Computed values

Crystal & Space group & System & Method & Result \\
\hline
Y5PdIn4 & P4/mmm & (101) surface, 10.3 Å film & HSEsol & work function 3.6 eV \\
Mg7Pd2Ag & P3m1 & - & MACE-MPA-0 (machine-learned potential) & energy of formation -0.3 eV per atom \\